Simulation summary

Calculations on an S atom (in CH3O3S; bonded to 3 O and C) of the adsorbed product of the step OH* + MeSO3H → O3SMe* + H2O on hydroxylated cubic bixbyite In₂O₃(111) (3.4 bridging OH/nm²) (adsorbed at an areal density of 0.56/nm²) with r2SCAN+rVV10 (remark: the product may have lower forms) yield a distance from S to its nearest bonded O neighbour of 1.46 Å, a longest S–O bond length of 1.47 Å, a r(S-C) of 1.76 Å and a height above the topmost non-hydrogen atom of the adsorbate-free surface of 1.1 Å.

With r2SCAN+rVV10, we obtain for an S atom (in CH3O3S; bonded to 3 O and C) of reacted MeSO3H (split into CH3O3S (on Mo) and H (on O)) on Mo(110) surface with a 1/2 ML (2×1) oxygen overlayer in threefold sites (adsorbed at an areal density of 0.89/nm²) (remark: other products may be lower) a distance from S to its nearest bonded O neighbour of 1.44 Å, a longest S–O bond length of 1.52 Å, a r(S-C) of 1.75 Å and a height above the topmost non-hydrogen atom of the adsorbate-free surface of 1.7 Å.